Computed values

trigonal Sc₃InAl₂N₆ (P3m1)
functional: r²SCAN
formation enthalpy: -1.5 eV per atom

Ruddlesden-Popper Ba2ZrO4 (I4/mmm), +1% uniaxial strain along [100]
functional: rigid-ion Morse (force field)
strain energy: 1.246 meV/atom
σ_uniaxial (tensile > 0): 2.308 GPa

rhombohedral Zr₂PdAl₃ (R-3m)
functional: GGA-PBEsol
ρ(300 K): 56 μΩ cm

tetragonal ordered Hg₀.₂₅Zn₀.₇₅O (P-4m2)
functional: vdW-DF2
average volume per atom: 14 Å^3/atom